{"compound": "gold tin selenide AuSn3Se2", "space_group": "P-3m1", "system": "(01-12) slab", "method": "r²SCAN+rVV10", "work function [eV]": 4.29}
{"compound": "GaAlSbAs(11-20)", "space_group": "R3m", "method": "r²SCAN+rVV10", "ionization potential (IP) [eV]": 5.04}
{"compound": "L12 ZrPt3", "space_group": "Pm-3m", "system": "temperature: 1600", "method": "PET-MAD corrected by r²SCAN", "max(αa, αb, αc) − min(αa, αb, αc) for 300–1600 K (MD, DFT-corrected potential) [10⁻⁶/K]": 0.0}
{"compound": "Mg26GeSe27", "space_group": "Fm-3m", "method": "r²SCANh", "calculated electronic band gap [eV]": 2.88}
{"compound": "trigonal V6C5", "system": "dilute-limit Cu incorporation", "method": "r2SCAN meta-GGA", "enthalpy of dissolution per Cu atom [eV]": 2.46, "E_sol(Cu) at the solubility limit [eV]": 2.46, "Cu impurity relaxation volume Ω_rel [Å³]": 0.8, "ΔH_sol(saturation) − ΔH_sol(elemental reference) [eV]": 0.00}
{"compound": "Ca2MgO3", "space_group": "P-3m1", "system": "Na on Mg's site", "method": "r²SCAN, against HSE06's band edges", "acceptor ionization energy [eV]": 0.93, "depth of the defect's deepest level from the nearer band edge [eV]": 0.93}
{"compound": "Zr8O2N", "space_group": "P-3m1", "method": "r2SCAN meta-GGA", "shear modulus [GPa]": 39, "E-modulus [GPa]": 107}
{"compound": "Ta2Nb3Mo2", "space_group": "R-3m", "method": "r2SCAN meta-GGA", "ΔHf [eV per atom]": -0.10}